Calculated properties

| Formula | Symmetry | System | Method | Remark | Theoretical band gap [eV] | observed |
|---|---|---|---|---|---|---|
| Li2ZnGeS2Se2 | C2, monoclinic | - | DD-PBE0 | - | 3.06 | - |
| KYSeTe | R3m | - | mTASK | - | 2.98 | - |
| LaPtSi | I4_1md, tetragonal | -1.5% biaxial strain in the (001) plane | vdW-DF-cx | - | 0.00 | unstrained LaPtSi (tI12, I41md): band gap = 0 eV (a metal, no gap) |
| Sc3Sb2 | R-3m, rhombohedral | on the lattice of Sc3Bi2 | GGA-PBEsol | - | 0.00 | - |
| NaLiHg2I6 | Cm, monoclinic | - | PBE0-1/3 | - | 3.62 | - |
| CsVI3 | P63/mmc | - | GGA-PBEsol | not the ground state | 0.33 | - |
| ordered In0.5Al0.5Se | Pnma, orthorhombic | - | GGA-PBEsol | - | 0.86 | - |
| Cu2SnTe3 | Cm, monoclinic | - | r²SCAN | - | 0.00 | - |